Al substituting for Hf near the a-HfO₂/a-SiO₂ interface, site in the amorphous HfO₂ film, 0.2 Å off interface 2, CN = 7 (O)
functional: HISS
remark: one site in one model; shallow levels aren't counted
stable charge state at the a-HfO₂ VBM: 0.00 e
q(E_F = E_CBM), a-HfO₂: -1 e

O vacancy in the vicinity of the a-Al₂O₃/a-HfO₂ interface, site in the amorphous Al₂O₃ film, 3.0 Å off interface 1, CN = 3 (Al)
functional: r²SCAN
remark: one site in one model; shallow levels aren't counted; a lower structure may be missing
stable charge state at the a-HfO₂ VBM: 2 e
q(E_F = E_CBM), a-HfO₂: 0.00 e